First-principles data

Tris(acetylacetonato)ruthenium adsorbed on a full inhibitor layer of bis(dimethylamino)dimethylsilane (bound by SiMe2(NMe2)2 → SiC6H17N2* + ½ H2; 1.9 per nm²), less one molecule per cell, on clean Ru(0001) (simulation cell cross-section 1.57 nm²) was studied in transition-state theory on r2SCAN+rVV10 (remark: not checked against measurements; it binds more strongly between the inhibitors; rates may be too high at low temperature; with estimated vibrations), where its k_B T² d ln k_des/dT for molecular desorption at 250 °C equals 1.22 eV, its log₁₀ of the Arrhenius prefactor for desorption of the intact molecule, in s⁻¹, at 250 °C equals 19.6, its log10 of the rate constant for non-dissociative desorption in s⁻¹ at 150 °C equals 5.0, its log10 of the rate constant for non-dissociative desorption in s⁻¹ at 250 °C equals 7.8 and its log10 of the rate constant for non-dissociative desorption in s⁻¹ at 350 °C equals 9.7. Within r2SCAN+rVV10, the reaction Ru(acac)3 → C15H20O6Ru* + H* (by C-H scission; Ru(acac)3 = tris(acetylacetonato)ruthenium) on clean W(110) (simulation cell cross-section 1.48 nm²) (remark: crowded by its periodic images) is found to have a C–H separation at the saddle point for the bond that breaks of 1.42 Å and a TS imaginary frequency (lower bound) of 1029 cm^-1. Within rev-vdW-DF2//r2SCAN+rVV10, the reaction MoCl5 → MoCl4* + Cl* at a full inhibitor layer of phenol (bound by phenol → C6H5O* + ½ H2; 5.6 per nm²) on bare TiN(100) (1.78 nm² cell) (remark: not checked against measurements; the top may be a constrained point on the way into the layer) is found to have a transition-state energy relative to the separated reactants of 4.15 eV and an increase in TS energy caused by the inhibitor, relative to the uninhibited surface, each at its best site of 8.97 eV. Within transition-state theory on optB88-vdW//r2SCAN+rVV10, H2 adsorbed on amorphous HfO₂ with 6.7 OH/nm² after Ru(chd)(CO)₃ → Ru(chd)(CO)₂* + CO (simulation cell cross-section 1.19 nm²) (remark: not checked against measurements; one patch of a glass that a learned potential made) is found to have a k_B T² d ln k_des/dT for molecular desorption at 250 °C of 0.03 eV, a log10 of the rate constant for non-dissociative desorption in s⁻¹ at 150 °C of 12.7, a log10 of the rate constant for non-dissociative desorption in s⁻¹ at 250 °C of 12.8, a log10 of the rate constant for non-dissociative desorption in s⁻¹ at 350 °C of 12.8 and a log10 of the rate constant for non-dissociative desorption in s⁻¹ at 450 °C of 12.8. Within optB88-vdW//r2SCAN+rVV10, tetrakis(dimethylamido)hafnium adsorbed on a full inhibitor layer of aniline (bound by aniline → C6H6N* + ½ H2; 3.7 per nm²), less one molecule per cell, on clean Cu(110) (simulation cell cross-section 1.08 nm²) (remark: not checked against measurements) is found to have a molecular adsorption energy (negative if bound) of -1.57 eV. Trihydrido(trimethylamine)aluminium adsorbed on a full inhibitor layer of (dimethylamino)trimethylsilane (bound by SiMe3(NMe2) + H* → SiC3H9* + C2H7N; 2.8 per nm²) on amorphous SiO2 with 4.1 OH per nm² (1.45 nm² cell) was studied in optB88-vdW//r2SCAN+rVV10 (remark: not checked against measurements; one patch of a glass that a learned potential made; the slab has a lower form), where its molecular adsorption energy (negative if bound) equals -0.60 eV.